Simulation summary

Ru2Al3 intermetallic in I4/mmm, Mn-on-Al substitution, lowest-energy inequivalent site, rich limits bounded by the elemental phases or spontaneous vacancy formation, competing compounds not considered by RPBE on r2SCAN geometries (remark: not checked against measurements) → solution energy of Mn under Ru-rich conditions, relative to bulk Mn -0.05 eV, solution energy of Mn under Al-rich conditions, relative to bulk Mn 1.07 eV